| Crystal | Symmetry | Method | Result |
|---|---|---|---|
| LiAlB14 | Imma | r2SCAN with spin–orbit coupling | valence-band spin splitting 0.00 meV; valence-band spin-splitting coefficient α 0.00 eV Å; conduction-band spin splitting 0.00 meV; spin-splitting parameter α of the conduction band 0.00 eV Å |
| Au4Pd3Sc | Immm | r²SCAN | average Sc Bader charge 1.71 e; average Pd Bader charge -0.27 e; average Au Bader charge -0.23 e |
| InCdZr2 | Cmmm | r²SCAN | imaginary part of the dielectric constant due to interband transitions at 0.5 eV 60; imaginary part of the dielectric constant due to interband transitions at 0.75 eV 29; imaginary part of the dielectric constant due to interband transitions at 1 eV 22; imaginary part of the dielectric constant due to interband transitions at 1.25 eV 19; imaginary part of the dielectric constant due to interband transitions at 1.5 eV 16; imaginary part of the dielectric constant due to interband transitions at 2 eV 14 |
| LaTi2Ni2 | I4/mmm | r²SCAN | average La Bader charge 1.20 e; average Ti Bader charge 1.06 e; average Ni Bader charge -1.66 e |
| KGeBrF2 | P21/m | r2SCAN+rVV10 | average K Bader charge 0.89 e; average Ge Bader charge 1.31 e; average Br Bader charge -0.65 e; average F Bader charge -0.78 e |
| IrPrGe2 | Immm | r²SCAN | average QTAIM atomic volume of Pr 19.7 Å³; average QTAIM atomic volume of Ir 22.8 Å³; average QTAIM atomic volume of Ge 18.9 Å³ |
| UTlSbO6 | Imma | r2SCAN with spin–orbit coupling | valence-band spin splitting 0.00 meV; valence-band spin-splitting coefficient α 0.00 eV Å; conduction-band spin splitting 0.00 meV; spin-splitting parameter α of the conduction band 0.00 eV Å |
| Pt3Ru2V3 | Immm | r²SCAN | minimum V–Ru interatomic distance 2.51 Å; minimum V–Pt interatomic distance 2.67 Å; minimum Pt–Pt interatomic distance 2.71 Å |